At the r²SCAN molecular dynamics level, one impact of a neutral 25 eV Ar atom on β-Si3N4(0001) with 6.0 F and 6.0 NH per nm² (incident along the normal, on a line that passes 0.15 Å from H 0.7 Å above the top and 0.52 Å from N 0.2 Å below the top, slab at 0 K, depths below the host's highest atom, negative above it) (remark: one trajectory, not a mean) shows an instantaneous projectile kinetic energy (t = 40.6 fs) of 2.48 eV, an instantaneous projectile kinetic energy (t = 74 fs) of 0.58 eV, an instantaneous projectile kinetic energy (t = 102.5 fs) of 1.40 eV, an instantaneous projectile kinetic energy (t = 123.4 fs) of 2.01 eV, an instantaneous projectile kinetic energy (t = 161 fs) of 2.45 eV and an instantaneous projectile kinetic energy (t = 178.7 fs) of 2.49 eV. According to r²SCAN molecular dynamics, one impact of a neutral 5 eV F atom on 1L-MoS2 (incidence 0° from the normal, target 0.1 Å from the outermost Mo, straight path 1.77 Å and 1.80 Å from two S atoms at the top, T_slab = 0 K, depth counted down from the host's highest atom, negative above) (remark: one trajectory, not a mean) has an instantaneous projectile kinetic energy (t = 1.2 fs) of 5.47 eV, an instantaneous projectile kinetic energy (t = 9.6 fs) of 5.55 eV, an instantaneous projectile kinetic energy (t = 18.1 fs) of 5.29 eV, an instantaneous projectile kinetic energy (t = 27.3 fs) of 3.37 eV, an instantaneous projectile kinetic energy (t = 48.3 fs) of 0.11 eV and an instantaneous projectile kinetic energy (t = 81 fs) of 0.37 eV. According to r²SCAN molecular dynamics, one impact of a neutral 25 eV Ar atom on a-HfO2 (6.7 OH/nm²) (target at 0 K, bombarded at normal incidence, line of incidence 1.81 Å from H (0.8 Å below the surface) and 1.95 Å from O (1.2 Å below), depth zero at the highest host atom, negative on the vacuum side) (remark: the total energy wasn't well conserved; one trajectory, not a mean; a learned potential made the glass) has an instantaneous projectile kinetic energy (t = 37.6 fs) of 17.72 eV, an instantaneous projectile kinetic energy (t = 45.9 fs) of 11.22 eV, an instantaneous projectile kinetic energy (t = 53.4 fs) of 6.11 eV, an instantaneous projectile kinetic energy (t = 77.4 fs) of 9.99 eV, an instantaneous projectile kinetic energy (t = 113.4 fs) of 11.21 eV and an instantaneous projectile kinetic energy (t = 140.4 fs) of 10.75 eV. At the r²SCAN molecular dynamics level, one impact of a neutral 50 eV Ar atom on rearranged form of amorphous SiO2 with F (incident along the normal, aimed at a point 0.1 Å from the middle of the widest gap between the top atoms, on a line that passes 1.84 Å from F 0.5 Å below the top and 1.56 Å from O 1.2 Å below the top, slab at 0 K, at the moment of the greatest force on the projectile) (remark: the total energy wasn't well conserved; one trajectory, not a mean; a learned potential made the glass) shows a projectile KE of 17.63 eV. At the r²SCAN molecular dynamics level, one impact of a neutral 25 eV H atom on pristine Si(100) in the p(2×2) asymmetric-dimer structure (normally incident, aimed 1.79 Å from a top-layer Si atom and 0.84 Å from one 1.4 Å deep, substrate temperature 0 K, depths relative to the highest substrate atom, negative above it) (remark: the pseudopotentials make the closest collision's repulsion too low; one trajectory, not a mean) shows an instantaneous projectile kinetic energy (t = 60.9 fs) of 14.88 eV. According to r²SCAN molecular dynamics, one impact of a neutral 5 eV F atom on bare TiN(100) (incident along the normal, on a line that passes 1.08 Å from N at the top and 1.12 Å from Ti 0.2 Å below the top, slab at 0 K, depths below the host's highest atom, negative above it) (remark: the total energy wasn't well conserved; one trajectory, not a mean) has an instantaneous projectile kinetic energy (t = 1 fs) of 7.99 eV, an instantaneous projectile kinetic energy (t = 7.9 fs) of 8.58 eV, an instantaneous projectile kinetic energy (t = 14.7 fs) of 7.94 eV, an instantaneous projectile kinetic energy (t = 23.2 fs) of 1.02 eV, an instantaneous projectile kinetic energy (t = 26.2 fs) of 1.02 eV and an instantaneous projectile kinetic energy (t = 39 fs) of 2.69 eV. At the r²SCAN molecular dynamics level, one impact of a neutral 50 eV Ar atom on Cl-terminated Si0.5Ge0.5(100)-(2×1) (one Cl per dimer atom) (incidence angle 75° to the normal, impact parameters 1.96 Å (Cl, 2.0 Å above the top) and 1.78 Å (Cl, 1.9 Å above the top), 0 K, depth zero at the highest host atom, positive inward, negative outward) (remark: one trajectory, not a mean) shows an instantaneous projectile kinetic energy (t = 25.9 fs) of 50.10 eV, an instantaneous projectile kinetic energy (t = 30.1 fs) of 49.69 eV, an instantaneous projectile kinetic energy (t = 39.4 fs) of 46.97 eV, an instantaneous projectile kinetic energy (t = 51.4 fs) of 48.33 eV, an instantaneous projectile kinetic energy (t = 81.6 fs) of 47.60 eV and an instantaneous projectile kinetic energy (t = 112 fs) of 46.83 eV. At the r²SCAN molecular dynamics level, one impact of a neutral 50 eV Ar atom on pristine Ge(100) in the p(2×2) asymmetric-dimer structure (perpendicular incidence, impact site 0.1 Å from the centre of the largest hollow among the top atoms, path missing Ge (1.6 Å below the top) by 1.88 Å and Ge (3.0 Å below the top) by 0.26 Å, slab temperature 0 K, depth origin at the host's highest atom, increasing downward) (remark: one trajectory, not a mean) shows an instantaneous projectile kinetic energy (t = 28.4 fs) of 8.61 eV, an instantaneous projectile kinetic energy (t = 58.1 fs) of 4.88 eV, an instantaneous projectile kinetic energy (t = 84.4 fs) of 5.02 eV, an instantaneous projectile kinetic energy (t = 122.5 fs) of 5.42 eV and an instantaneous projectile kinetic energy (t = 147.9 fs) of 5.43 eV.